{"compound": "Mg3Cd3S5Se", "space_group": "P3m1, trigonal", "system": "in the Mg3Zn3S5Se lattice", "method": "r2SCAN", "calculated minimum direct energy gap [eV]": 1.950}
{"compound": "ZnCdSSe", "space_group": "Pm, monoclinic", "system": "ε_[010] = -2%, uniaxial", "method": "PBE", "conduction-band effective mass [m0]": 0.10}
{"compound": "β-LiAlH4", "method": "GW (G0W0@PBEsol)", "calculated minimum direct energy gap [eV]": 5.476}
{"compound": "CdZn2O3", "space_group": "Cm, monoclinic", "method": "PBE", "average volume per atom [Å^3/atom]": 14}
{"compound": "PdNiGeSi", "space_group": "Pmn21", "method": "PBEsol", "E_form [eV atom⁻¹]": -0.5}
{"compound": "ordered Ge0.5Sn0.5O2", "space_group": "Cmmm, orthorhombic", "method": "PW91", "reciprocal of the direction-averaged inverse hole effective mass [m0]": 1.405}
{"compound": "L12 Pd3Au", "space_group": "Pm-3m", "method": "PET-OMAD-S (machine-learned potential)", "lowest Γ-point phonon frequency excluding acoustic modes (imaginary reported as negative) [cm-1]": 125.1}
{"compound": "RuNiSi", "space_group": "F-43m, cubic", "method": "LDA", "average volume per atom [Å^3/atom]": 13}
{"compound": "NiMoP2", "space_group": "P6_3/mmc, hexagonal", "system": "ε_[0001] = +2.4%, uniaxial", "method": "PBE", "average volume per atom [Å^3/atom]": 14}
{"compound": "ordered W0.5Mo0.5S2", "space_group": "P-6m2, hexagonal", "system": "ε_biax = +0.5% in the (0001) plane", "method": "PBE+D3(BJ)", "lattice parameter a [Å]": 3.168, "unit-cell edge length c [Å]": 12.10, "theoretical density [g/cm³]": 6.446, "average nearest-neighbor distance ⟨dNN⟩ [Å]": 2.407, "distance from sulfur to the closest atom in its first coordination shell [Å]": 2.403, "maximum first-shell bond length around sulfur [Å]": 2.410}
{"compound": "ordered Mg0.2Cd0.8O", "space_group": "Cm, monoclinic", "system": "+2% [010] uniaxial strain, lateral dimensions fixed", "method": "PBEsol", "remark": "doubtful: the gap is so narrow that the bands may be crossed or inverted", "calculated minimum direct energy gap [eV]": 0.110}
{"compound": "YScAlN3", "space_group": "C2/m, monoclinic", "system": "ε_[001] = -1.2%, uniaxial", "method": "PBE", "maximum first-shell bond length around yttrium [Å]": 2.424, "average strain perpendicular to the loading direction [%]": 0.449}